DFT results

Ni_Mo–H_ad defect pair in a free-standing trigonal-prismatic (2H) MoS$_2$ monolayer | r2SCAN+rVV10 | lowest-energy charge state for a mid-gap Fermi level 0.00 e